First-principles data

1. Al2NiCl8 (C2/c, #15): r2SCAN+U+rVV10 rms displacement at 298 K (Cl, a) 0.160 Å, rms displacement at 298 K (Cl, b) 0.169 Å, rms displacement at 298 K (Cl, c) 0.141 Å
2. AuBe5-type Ni5Zr (F-43m, #216): DFT-r2SCAN vibrational free energy (50 K) 35 meV/atom, vibrational free energy (100 K) 33 meV/atom, vibrational free energy (200 K) 17 meV/atom, vibrational free energy (298 K) -10 meV/atom, vibrational free energy (600 K) -133 meV/atom, vibrational free energy (1000 K) -355 meV/atom
3. In2Zn3Se6 (R3, #146): DFT-HSE06 electronic permittivity 6.39, refractive index 2.53, birefringence 0.004, reflectance below the gap 0.187, electronic polarisability 42.5 Å³ per formula unit
4. SnBa2S4 (Ama2, #40): DFT-r2SCAN (remark: signs depend on the cell's orientation) second-harmonic coefficient (d32) -12.3 pm/V, second-harmonic coefficient (d31) 11.1 pm/V, second-harmonic coefficient (d33) -5.25 pm/V